Task: estimate the r2SCAN+rVV10 shifted to the HSE06 gap result for rhombohedral CeNCl (#166).
Answer: ordinary index no at 589 nm (E ⊥ c) 3.04 and refractive index along the c axis at 589 nm 2.84